crystal	symmetry	case	functional	remark	result
InGaZnO4 in a low-density amorphous state at 5.24 g/cm³	-	O atom (of a hydroxyl; neighbours In at 2.11 Å (which has 5 O), Zn at 2.17 Å (4 O), Zn at 2.19 Å (4 O); H at 0.973 Å; 0.97 Å from the defect) at interstitial H (charge +1; as a hydroxyl; nearest metals In at 2.6 Å, Zn at 2.7 Å, Zn at 2.7 Å, Zn at 2.7 Å and Ga at 3.3 Å)	LAK ΔSCF on r2SCAN geometries	a learned potential made the glass; without the cell's charged background, about 0.2 eV higher per unit of positive charge	O 1s core-level binding energy shift relative to the O average in the defect-free film 2.14 eV
amorphous In-Ga-Zn-O (In:Ga:Zn = 1:3:6)	-	Zn atom (bonded to 4 O at 1.97 to 1.99 Å), defect-free, quenched sample 4	r2SCAN with semicore states	such values missed their lab check; a learned potential made the glass	C_Q(⁶⁷Zn) -10.1 MHz
the reaction Mo((CH3)3CN)2(N(CH3)2)2* → Mo(CH3C(CH2)(CH3)N)((CH3)3CN)(N(CH3)2)2* + H* on Mo(321) precovered with 5.4 Al per nm²	-	1.67 nm² cell	harmonic transition-state theory on optB88-vdW//rev-vdW-DF2	the same calculation in rev-vdW-DF2 missed its lab check on clean surfaces' barriers; may be too fast, as any rise to the separated fragments isn't counted	log10 kf(200 °C) in s⁻¹ 8.1; log10 kf(300 °C) in s⁻¹ 9.2; log10 kf(400 °C) in s⁻¹ 10.0; common logarithm of the reaction probability per molecule striking the surface from the gas at 300 °C 0.0
monoclinic ZrO2	P21/c	C on O's site next to N on O's site, in its lowest form at each charge	r²SCAN	its two charges lie on unlike sites or axes; not checked against measurements	(2+/+) level relative to the valence band maximum 2.48 eV; rate of change with pressure of ET − EV for the (+2/+1) level 6 meV/GPa; pressure coefficient of the (+2/+1) transition level relative to the conduction band, as depth below the CBM -5 meV/GPa
Nb3Te	Pm-3n	r2SCAN structure	HSE	-	ballistic-limit conductance per cross-sectional area, current crossing the (001) plane 0.597 ×10¹⁵ S/m²; ballistic-limit conductance per cross-sectional area, current crossing the (110) plane 0.551 ×10¹⁵ S/m²; ballistic-limit conductance per cross-sectional area, current crossing the (111) plane 0.552 ×10¹⁵ S/m²
amorphous In-Ga-Zn oxide (In:Ga:Zn = 5:1:3)	-	O atom (bonded to 2 In and 2 Ga; 3.30 Å from the defect) at interstitial H (charge -1; as a hydroxyl; nearest metals In at 2.4 Å, In at 2.6 Å, In at 2.6 Å, Ga at 2.7 Å and In at 3.0 Å)	r²SCAN	not checked against measurements; a learned potential made the glass; the structure isn't a minimum in HSE06; it may ionize in a larger cell; metals trap two of the electrons, and in HSE06 such forms are almost never as stable as charge +1; without the cell's charged background, about 0.2 eV higher per unit of positive charge; with the core hole its sign may differ	initial-state chemical shift of the O 1s binding energy from its mean in the defect-free film 0.39 eV; initial-state O 1s core-level binding energy shift relative to the same atom in the defect-free structure 0.07 eV
bond scission in Al(C2H5)3* to give Al(C2H5)2* and C2H5* on the Al3Sc(111) slab terminated by Al and Sc and precovered with scandium at 10.3 atoms/nm²	-	1.16 nm² cell	harmonic transition-state theory on RPBE//rev-vdW-DF2	the surface itself rearranges; the saddle has no imaginary mode on a rigid slab; the program warned about an electronic state; may be too fast, as any rise to the separated fragments isn't counted	log10 kf(200 °C) in s⁻¹ 9.9; log10 kf(300 °C) in s⁻¹ 10.7; log10 kf(400 °C) in s⁻¹ 11.2
cubic Y2O3	No. 206	V_{O} center, charge +1, spin 1/2, about C1 symmetry, nucleus: O with 4 Y at 2.21 to 2.37 Å, 2.21 Å from the atom with the most spin	HSE	-	net p-electron spin within the atom's projector augmented-wave sphere 0.014 electrons
the gas-phase dissociative electron attachment e⁻ + TiCpF3 → TiF3⁻ + Cp	-	-	ωB97M-V//ωB97X-D3(BJ)	not checked against measurements	thermodynamic threshold (T = 0 K) 1.92 eV
amorphous SiO2 with 4.1 OH per nm²	-	surface O atom (bonded to Si, and to Al of the adsorbate; level with the adsorbate-free surface's top heavy atom; one of 2 alike) beside the adsorbed product of the step O-H* + O-AlMe2* → (O)2AlMe* + CH4 (earlier: AlMe3 monomer binds at O-H and loses Me as CH4), coverage 0.69 per nm²	r2SCAN on r2SCAN+rVV10 geometries	one small patch, and a learned potential made the glass; the surface is metastable, as it has a lower form; the product may have lower forms	atoms-in-molecules (AIM) charge on O in the ground state -1.62 e; final-state Bader charge of O, including the core-hole charge -0.88 e; peak-to-peak variation of the initial-state oxygen 1s shift among like atoms 0.15 eV
Si(111) with one F on each top Si atom	-	etch step (*Si)3SiF + H2O(g) + H2O(g) → (*Si)3Si(OH) + HF(g) + H2O(g) (H2O replacing F, with a second H2O as the proton's relay), 1.15 nm² cell	rev-vdW-DF2//r2SCAN+rVV10	r2SCAN+rVV10 missed its lab check on barriers	forward activation barrier starting from the adsorbed reactant 0.31 eV; apparent activation barrier relative to the separated reactants -0.43 eV; Ea,rev (from the adsorbed products) 0.12 eV; highest overall barrier between any state and a later state, with the desorption step counted 0.99 eV
transition state of the gas-phase silylation Ni(tmeda)Cl2 + Si2H6 → Ni(tmeda)(SiH3)Cl + SiH3Cl	-	triplet path; tmeda: tetramethylethylenediamine	ωB97X-D3(BJ)	-	breaking nickel–chlorine bond distance 2.61 angstrom; Ni-Cl Mayer bond order (breaking bond) 0.29; length of the Si-Si bond being cleaved 2.56 angstrom; Mayer bond order of the breaking Si-Si bond 0.55; Ni-Si distance (forming bond) 2.52 angstrom; Mayer bond order of the forming Ni-Si bond 0.48
hydrogen interstitial (H_i) in a-In-Ga-Zn-O with In:Ga:Zn = 5:1:6	-	charge -1, as a hydroxyl whose O is bonded to Zn at 1.90 Å, In at 2.34 Å, with the next O 1.92 Å from H	r²SCAN	a learned potential made the glass; this method's wavenumbers just missed their lab check	harmonic vibrational frequency of the O-H stretch 3574 cm⁻¹; O–H bond distance 0.971 angstrom; H Bader charge 0.55 e
B-Ta2O5	No. 15	W_{i} center, with the pure elements as reservoirs	rev-vdW-DF2 with HSE06 band edges	a lower state may be missing; an unsure finite-size correction; not checked against measurements	defect formation energy E^f for a mid-gap Fermi level -1.66 eV; equilibrium charge state for a mid-gap Fermi level 6 e
isolated neutral Se–La atom pair	-	lowest electronic state found, relative to the separate atoms	scalar-relativistic LDA	not checked against measurements	pair potential V(r) at r = 2.2 Å -5.641 eV
β-Si3N4	P63/m	Sn migration by the interstitial mechanism, path: the lowest for long-range travel along one line, charge 0	r²SCAN	not checked against measurements	activation energy for migration under hydrostatic strain, volume change -1.5% 0.065 eV; activation energy for migration under hydrostatic strain, volume change +1.5% 0.082 eV; Em at -2% biaxial (001) in-plane strain 0.092 eV; Em at +2% biaxial (001) in-plane strain 0.057 eV; migration energy at -1% strain under uniaxial stress along [100] 0.096 eV; migration energy at +1% strain under uniaxial stress along [100] 0.084 eV
Sn-doped SiGe (F-43m, 6.25% of Si sites substituted, 1.5×10²¹ cm⁻³)	-	ordered alloy, periodic array of neutral dopants, at the undoped r2SCAN lattice, no spin-orbit coupling	HSE06 on r2SCAN geometries	not checked against measurements	CB group velocity divided by that of the pristine host, corrected for supercell folding and taken at the level one electron per impurity atom would reach 1.01; unfolded conduction-band spectral weight at the Fermi level expected for one electron per dopant 98 %; Sn character of the CB (at EF for 1 e⁻ per dopant) 4.0 %; pre-doping CB weight on the replaced atom at EF for 1 e⁻ per dopant 3.0 %
Al2O3 (amorphous, bare surface)	-	surface Al atom (bonded to 5 O; 2.2 Å below the surface's top heavy atom)	HSE06 ΔSCF on r2SCAN+rVV10 geometries	one small patch, and a learned potential made the glass; its calibration, in a metal, may not carry over	Al 2p3/2 CEBE (vs. vacuum, calibrated to one measured line) 80.34 eV
Cu2O(100) with 5.6 bridging OH/nm² (model of native copper oxide)	-	reaction O-H* + Ru(C6H6)(chd) → O-Ru(chd)(C6H6·H)* (Ru(C6H6)(chd) = (benzene)(1,3-cyclohexadiene)ruthenium), 1.43 nm² cell	r2SCAN+rVV10	this method missed its lab check on barriers; a lower path may exist	ETS − EIS, with the adsorbed state as initial state (IS) 1.73 eV; ΔETS (vs. separated reactants) 0.74 eV
Σ25 (534)[11-2] symmetric tilt grain boundary in CsCl-type RuAl	-	-	r2SCAN + Landauer transport	this method missed its lab check on pure metals' clean boundaries	area-normalized resistance 1.19 fΩ m²; average electron reflection coefficient 62.3 %; conductance per area from the Landauer formula 0.5213 ×10¹⁵ S/m²
yttrium aluminum garnet (Al5Y3O12)	-	In_{Al} center, on the 16a site with 6 O neighbours at a mean 1.92 Å	DD-RSH-CAM	this charge state isn't settled	nearest-neighbour In–O distance, charge state +2 2.00 angstrom; indium displacement from the lattice site in the +2 charge state 0.34 angstrom; nearest-neighbour In–O distance, charge state +1 2.11 angstrom; indium displacement from the lattice site in the +1 charge state 0.02 angstrom; nearest-neighbour In–O distance, charge state 0 2.11 angstrom; indium displacement from the lattice site in the 0 charge state 0.00 angstrom
C	P63/mmc	graphitic structure, in shear on (0001) along [2-1-10], other stresses relaxed	r2SCAN+rVV10	-	strain along the plane normal under 1.4% shear 0.0 %; strain along the plane normal under 3.5% shear 0.1 %; strain along the plane normal under 7% shear 0.2 %; strain along the plane normal under 8.8% shear 0.4 %; strain along the plane normal under 10.1% shear 0.5 %; strain along the plane normal under 10.5% shear 0.5 %
bilayer of a-HfO2 on top of a-SiO2	-	Hf atom (bonded to 6 O at 1.97 to 2.73 Å; 2.1 Å from the defect's centre; 4.8 Å into the amorphous HfO2 from the interface) at an O vacancy (charge +1; spin moment 1 μB; 5.5 Å into the amorphous HfO2 from the interface) in a stack	PBEsol ΔSCF on HSE06 geometries	atoms' shifts narrowly missed their lab check; one small model of the interface; the mean of any spin-split line; the frozen core made Hf's shifts 21% too large in test molecules	XPS binding-energy shift of Hf 4f from the same atom's defect-free value -0.12 eV
gas-phase reaction Zn(nPr)2 → ZnH(nPr) + propene	-	-	transition-state theory on r2SCAN-D4//PBE0-D3(BJ)	not checked against measurements	log10 k_uni (s⁻¹) in the high-pressure limit at 200 °C -4.7; log10 k_uni (s⁻¹) in the high-pressure limit at 300 °C -1.5; log10 k_uni (s⁻¹) in the high-pressure limit at 400 °C 0.7
gas-phase reaction CHCCHCHCCH → CHCCHCCCH + H	-	-	optB88-vdW//PBE0-D3(BJ)	-	enthalpy change for the reaction at 298 K 402.8 kJ/mol
splitting of Si3H8* into SiH3SiH2* and SiH3* on the Mo3Si(110) surface with silicon as the outermost layer	-	-	r2SCAN+rVV10//rev-vdW-DF2	not checked against measurements; an adsorbate has partly split	ΔE of reaction with adsorbates at infinite separation -1.31 eV
isolated neutral Rb–La atom pair	-	lowest electronic state found	scalar-relativistic r2SCAN	-	HOMO energy at 0.35 Å -3.98 eV; HOMO energy at 0.4 Å -4.18 eV; HOMO energy at 0.45 Å -4.13 eV; HOMO energy at 0.5 Å -4.56 eV; HOMO energy at 0.6 Å -4.38 eV; HOMO energy at 0.7 Å -3.08 eV
unimolecular decomposition of TaO2F(g) to TaOF(g) and O(g)	-	-	ωB97M-V//ωB97X-D3(BJ)	not checked against measurements; spin-contaminated	bond dissociation energy at 0 K 6.66 eV
gas-phase reaction InI3 → InI2 + I	-	-	a collision-limit estimate on CCSD(T)//PBE0-D3(BJ)	not checked against measurements	upper-limit estimate of log10(k∞ / s⁻¹) at T = 200 °C -10.0; upper-limit estimate of log10(k∞ / s⁻¹) at T = 300 °C -5.2; upper-limit estimate of log10(k∞ / s⁻¹) at T = 400 °C -1.9
TaC(100)-supported Ti_2 cluster (bare support)	-	lowest flat-lying form	r2SCAN+rVV10	-	minimum intra-cluster Ti-Ti bond length 2.48 angstrom; closest contact with a surface C atom 1.99 angstrom; cluster charge by Bader (QTAIM) partitioning 1.25 e; total Hirshfeld spin moment of the cluster 2.0 μ_B; metal–support adhesion energy of the whole cluster, with the free cluster held in its adsorbed shape (positive if bound) 6.55 eV
adsorbed CH3CCH on Al/Ni-terminated NiAl(110)	-	-	r2SCAN+rVV10//rev-vdW-DF2	the same calculation in rev-vdW-DF2 missed its lab check on binding energies	harmonic free energy of adsorption at 10 Pa and 200 °C -0.99 eV; harmonic free energy of adsorption at 10 Pa and 300 °C -0.73 eV; harmonic free energy of adsorption at 10 Pa and 400 °C -0.47 eV
monoclinic HfO2	P21/c	Cu on Hf's site, net spin 1 μB at charge -2 and 0 μB at charge -3	DD-r2SCAN	such values missed their lab check	lattice relaxation energy in charge state -2, starting from the relaxed structure of charge state -3 1.12 eV; Huang–Rhys factor in charge state -2, starting from the geometry of charge state -3 25; effective phonon energy at charge -2, -2/-3 configuration coordinate 38 meV; lattice relaxation energy in charge state -3, starting from the relaxed structure of charge state -2 1.13 eV; Huang–Rhys factor in charge state -3, starting from the geometry of charge state -2 28; effective phonon energy at charge -3, -2/-3 configuration coordinate 34 meV